Q: What does DFT-PBEsol give for a B27 titanium monosilicide(100) slab (film 12.9 angstroms in thickness)?
A: The mean nearest-neighbor separation is 2.447 Å, the distance between the top and bottom atomic planes of the slab is 11.29 Å and the shortest interatomic contact is 2.365 Å.

Task: estimate the DFT-PBE result for a delafossite silver chromite(101̄0) slab (film 5.2 angstroms in thickness) (remark: not the ground state).
Answer: mean nearest-neighbor separation 1.924 Å, distance between the top and bottom atomic planes of the slab 4.903 Å and shortest interatomic contact 1.681 Å

Task: estimate the DFT-PBEsol result for a (0001) film of TaSi2 (about 9 Å thick, with Sn for the outermost Si).
Answer: mean nearest-neighbor separation 2.599 Å, thickness t measured between outermost atomic centres 7.687 Å and distance from a substituted site to the nearest host atom in the film 2.835 Å

Q: What does DFT-r2SCAN give for the (001) surface of β-MoB [Cmcm] (9.2 Å film)?
A: The mean nearest-neighbor separation is 2.043 Å, the distance between the top and bottom atomic planes of the slab is 7.644 Å and the shortest interatomic contact is 1.791 Å.

Task: estimate the DFT-PBEsol result for the (101̄0) facet of cesium graphite (CsC₈) [P6/mmm] (film 4.3 angstroms in thickness).
Answer: mean nearest-neighbor separation 1.487 Å, distance between the top and bottom atomic planes of the slab 3.584 Å and shortest interatomic contact 1.242 Å

Q: What does DFT-PBEsol give for the (11-20) surface of In2GaP3 [P3m1] (8.1 Å film)?
A: The mean nearest-neighbor separation is 2.428 Å, the distance between the top and bottom atomic planes of the slab is 6.791 Å and the shortest interatomic contact is 2.321 Å.

Task: estimate the DFT-PBEsol result for a Pt₂Cu₃(101̄1) slab [R3̄m] (film 6.9 angstroms in thickness).
Answer: mean nearest-neighbor separation 2.491 Å, distance between the top and bottom atomic planes of the slab 5.710 Å and shortest interatomic contact 2.440 Å

Task: estimate the DFT-PBE result for the (010) surface of Ge2Sb2Te5 [Cm] (6.1 Å film).
Answer: mean nearest-neighbor separation 2.769 Å, distance between the top and bottom atomic planes of the slab 3.601 Å and shortest interatomic contact 2.716 Å

Task: estimate the DFT-PBEsol result for a film with its surfaces parallel to the (112̄0) planes of ordered Cd₀.₅Hg₀.₅Te (thickness ≈ 9 Å, indexed as {110} in the underlying cubic cell, Se substituted for the outermost Te).
Answer: mean nearest-neighbor separation 2.665 Å, thickness t measured between outermost atomic centres 6.926 Å and distance from a substituted site to the nearest host atom in the film 2.612 Å

Task: estimate the rev-vdW-DF2 result for a freestanding sheet of NiIBr [R3m] (1L).
Answer: mean nearest-neighbor separation 2.615 Å, thickness t measured between outermost atomic centres 2.919 Å and a 3.791 Å

Q: What does DFT-PBE give for a MnP-type chromium monophosphide(001) slab (film 11.9 angstroms in thickness) (remark: doubtful)?
A: The mean nearest-neighbor separation is 2.298 Å, the distance between the top and bottom atomic planes of the slab is 11.02 Å and the shortest interatomic contact is 2.278 Å.

Task: estimate the DFT-PBEsol result for a GeSiCSn(112̄0) slab [R3m] (film 3.7 angstroms in thickness).
Answer: mean nearest-neighbor separation 2.008 Å, distance between the top and bottom atomic planes of the slab 2.912 Å and shortest interatomic contact 1.793 Å

Task: estimate the r2SCAN+rVV10 result for a freestanding sheet of 1T-Sc₂CCl₂ (2 layers thick).
Answer: mean nearest-neighbor separation 2.431 Å, thickness t measured between outermost atomic centres 14.65 Å and average spacing between adjacent layers 8.875 Å

Q: What does PBE+D3(BJ) give for a sheet of InS [R3m] (2 layers)?
A: The mean nearest-neighbor separation is 2.536 Å, the thickness t measured between outermost atomic centres is 13.23 Å and the average spacing between adjacent layers is 8.052 Å.

Task: estimate the DFT-PBEsol result for the (100) facet of titanium orthosilicate (TiSiO₄) [Cmmm] (film 15.6 angstroms in thickness).
Answer: mean nearest-neighbor separation 1.799 Å, distance between the top and bottom atomic planes of the slab 15.08 Å and shortest interatomic contact 1.690 Å

Q: What does DFT-PBEsol give for a (110) film of Si2N2O (about 9 Å thick, with As for the outermost N)?
A: The mean nearest-neighbor separation is 1.729 Å, the thickness t measured between outermost atomic centres is 9.548 Å and the distance from a substituted site to the nearest host atom in the film is 2.327 Å.